DFT results

HgCd2S3 (0 1 0) (Cc) by r2SCAN (remark: on (010), next to Hg and S) => r2SCAN E_act for H2_ads dissociation 1.07 eV, r2SCAN activation energy for H2 dissociation from the gas phase 1.004 eV, final-state energy for H2 dissociation onto adjacent sites (r2SCAN) 0.18 eV, r2SCAN saddle-point energy for H2 dissociation 1.00 eV